amorphous In-Ga-Zn oxide (In:Ga:Zn = 3:1:1), In atom (neighbours O at 2.02, 2.02, 2.13 and 2.17 Å; nearest metal Zn at 3.23 Å; 2.23 Å from the defect) at an O vacancy (charge +2; the missing O was bonded to 2 In and 2 Zn; nearest metals Zn at 2.1 Å, In at 2.2 Å, In at 2.4 Å, Zn at 3.1 Å and In at 3.8 Å) by HSE06 ΔSCF on r2SCAN geometries (remark: not checked against measurements; a learned potential made the glass; without the cell's charged background, about 0.2 eV higher per unit of positive charge) → In 3d XPS binding energy shift vs. the mean over In atoms in the defect-free film 0.89 eV
CoCl2(10-14) with one added CoCl2 unit, reaction Co* + THF(g) → Co(THF)* at the added Co atom (originally bonded to 4 Cl), 1.49 nm² cell by HSE06-D3(BJ)//r2SCAN+rVV10 (remark: not checked against measurements) → ΔE_rxn for the ligand-uptake step -1.26 eV
gas-phase insertion Pt(MeCp)(CH3)3 + SiHCl → Pt(SiHClCH3)(MeCp)(CH3)2 by ωB97M-V//ωB97X-D3(BJ) (remark: this method missed its lab check on activation energies) → activation enthalpy ΔH‡ at 298 K for the singlet pathway from isolated reactants 17.4 kJ/mol
Sr/Ti co-doped zinc-blende GaN (4.17% Sr and 4.17% Ti, as fractions of cation sites), 0 GPa, Ga44Sr2Ti2N48 quasirandom supercell, single configuration by r2SCAN+rVV10 → effective coordination number (ECN) of Ga 4.0, average first-shell bond length of Ga 1.950 angstrom, effective coordination number (ECN) of Ti 3.9, average first-shell bond length of Ti 1.927 angstrom, effective coordination number (ECN) of Sr 4.0, average first-shell bond length of Sr 2.333 angstrom